[N12] delta-Cr, Na_Cr (12-fold site), 1 in 32: D(E) averaged from about 0.4 eV below to about 0.4 eV above EF = 1.019 states/eV per atom
[vdW-DF2] Zr4VC2N3 [Imm2], neutral Zr vacancy (site 3 of 4), 30-atom cell: D(E) averaged from about 0.4 eV below to about 0.4 eV above EF = 0.335 states/eV per atom
[HSE06] Hf6Co4SiGe5 [Cm]: D(E) averaged from about 0.4 eV below to about 0.4 eV above EF = 0.377 states/eV per atom, energy of mixing ΔE_mix (reference states: Hf3Co2Si3 and Hf3Co2Ge3, both in space group Cmcm) = -5.693 meV/atom
[r2SCAN] Nb4WMo [P2/m]: D(E) averaged from about 0.4 eV below to about 0.4 eV above EF = 0.898 states/eV per atom
[PBEsol+SOC] Ir3Si [I4/mcm], Ge_Si, 25% Ge: D(E) averaged from about 0.4 eV below to about 0.4 eV above EF = 0.626 states/eV per atom
[r2SCAN] Fe13Ge3 [Pm-3m], Sb_Fe (site 4 of 4), 1 in 26: D(E) averaged from about 0.4 eV below to about 0.4 eV above EF = 0.576 states/eV per atom, spin polarization ratio near the Fermi energy = -39.30 %, net μ_spin per cell = 64.04 Bohr magnetons, maximum spin magnetic moment on a single atom = 2.953 Bohr magnetons
[HSE06] Mg3Ga13 [Amm2]: D(E) averaged from about 0.4 eV below to about 0.4 eV above EF = 0.327 states/eV per atom
[r2SCAN] In3Ga3P2Sb4 [Cm], Si_In (site 3 of 3), 1 in 9: D(E) averaged from about 0.4 eV below to about 0.4 eV above EF = 0.119 states/eV per atom
[rMS-RPBEl] Nb3Cu2 [I4/mmm], Hf_Nb (next to 2 Cu and 12 Nb), 1 in 15: D(E) averaged from about 0.4 eV below to about 0.4 eV above EF = 0.639 states/eV per atom
[r2SCAN] Ba4LaRu3O12 [R-3m], Ir substituting for Ru (site 1 of 2), 1 in 6 (remark: not the ground state): D(E) averaged from about 0.4 eV below to about 0.4 eV above EF = 0.212 states/eV per atom, spin polarization ratio near the Fermi energy = -77.57 %, net μ_spin per cell = 9 Bohr magnetons, maximum spin magnetic moment on a single atom = 1.177 Bohr magnetons
[mBEEF] D022 VAl3 [I4/mmm]: D(E) averaged from about 0.4 eV below to about 0.4 eV above EF = 0.257 states/eV per atom
[r2SCAN+rVV10] Bi2Sb2Ga2Te9 [C2/m] (remark: doubtful: the average over energy may be far from the value at the Fermi level itself, and can even change the other way): D(E) averaged from about 0.4 eV below to about 0.4 eV above EF = 0.242 states/eV per atom
[r2SCAN] Ti5GeSb2 [C2/c], Si_Ge, 1 in 4: D(E) averaged from about 0.4 eV below to about 0.4 eV above EF = 0.795 states/eV per atom
[rev-vdW-DF2] MgRhPdZn [F-43m], In_Mg, 1 in 8 (remark: doubtful): D(E) averaged from about 0.4 eV below to about 0.4 eV above EF = 0.256 states/eV per atom
[HSE06] Sr3Cu4Al2 [C2/m]: D(E) averaged from about 0.4 eV below to about 0.4 eV above EF = 0.412 states/eV per atom
[HSE06] MoN [P3m1], Co_Mo, 1 in 18: D(E) averaged from about 0.4 eV below to about 0.4 eV above EF = 0.405 states/eV per atom